Calculations on the etch step (*O)3SiF + HCl(g) + NH3(g) → (*O)2SiClF + *OH + NH3(g) (HCl breaking the Si-O back bond, with NH3 as the proton's relay) on α-cristobalite SiO2(101) with 4.9 single silanols per nm² (1.63 nm² cell) with HSE06-D3(BJ)//r2SCAN+rVV10 with a CCSD(T) cluster correction (remark: r2SCAN+rVV10 missed its lab check on barriers; a higher saddle may lie on the way; a proton is already shared or passed in the adsorbed state; the saddle covers only a later part of the step) yield an activation energy from the adsorbed state of 2.23 eV.